First-principles data

Formula, Symmetry, Case, Method, Remark, Result
ordered Sn0.75Ge0.25, P-4m2, "tin interstitial migration, path: the easiest", r2SCAN on a learned potential's paths, -, barrier height for migration 0.60 eV
ZnSe, -, "ruthenium interstitial migration, neutral charge state, unpaired electrons: 2", RPA+ on HSE06's orbitals, this method missed its lab check, Em (3D) 0.83 eV
WSe2, P63/mmc, "antimony interstitial migration, bulk 2H, neutral charge state, unpaired electrons: 1", DFT (r2SCAN), "r2SCAN's barrier changed by -0.13 eV from the smaller supercell to the larger, so it may not be converged in the cell's size", "migration energy barrier Em parallel to the (0 0 1) plane 0.42 eV; Em (3D, upper bound) 2.82 eV"
CdTe, F-43m, "N migration by the interstitial mechanism, zinc-blende, charge +1, unpaired electrons: 2", DFT (r2SCAN), -, Em (3D) 0.92 eV
chalcopyrite Ga0.5Al0.5P, -, "aluminum vacancy diffusion, ion charge: 3, path: the easiest", r2SCAN on a learned potential's paths, -, barrier height for migration 1.80 eV
SiO2, -, "Be migration by the interstitial mechanism, α-quartz, charge +2", hybrid DFT (HSE06), this method missed its lab check, diffusion barrier along [0 0 1] 0.50 eV
C, -, "helium interstitial migration, diamond-cubic, neutral charge state", hybrid DFT (HSE06), -, Em (3D) 2.29 eV
Ca4IrO6, R-3c, "calcium vacancy diffusion, path: the easiest", r2SCAN on a learned potential's paths, -, barrier height for migration 1.47 eV
SiC, -, "chlorine interstitial migration, 4H, 1+ charge state", hybrid DFT (HSE06), this method missed its lab check, energy barrier for diffusion within the (0 0 1) plane 2.10 eV
GaN, -, "chromium interstitial migration, 3+ charge state, unpaired electrons: 3", RPA+ on r2SCAN's orbitals, this method missed its lab check, energy barrier for diffusion within the (0 0 1) plane 2.21 eV
AlAs, -, "Mg migration by the interstitial mechanism, zinc-blende, charge +2", hybrid DFT (HSE06), -, Em (3D) 1.04 eV
TiVN2, P4/mmm, "nitrogen vacancy diffusion, path: the easiest", r2SCAN on a learned potential's paths, -, barrier height for migration 2.92 eV
InP, -, "migration of the Ge(In)–Va(In) pair, 2- charge state", DFT (r2SCAN), this method missed its lab check, Em (3D) 2.58 eV
Si, -, "C migration by the vacancy mechanism, diamond-cubic, on Si's site, paired with a vacancy of Si, charge -1, unpaired electrons: 1", DFT (r2SCAN), this method missed its lab check, Em (3D) 2.77 eV
ZrO2, -, "migration of the Ge(Zr)–Va(Zr) pair, monoclinic, 4- charge state", RPA+ on HSE06's orbitals, this method missed its lab check, diffusion barrier along [0 0 1] 2.74 eV
BAs, F-43m, "migration of the Sc(B)–Va(B) pair, zinc-blende, 3- charge state", hybrid DFT (HSE06), -, Em (3D) 3.63 eV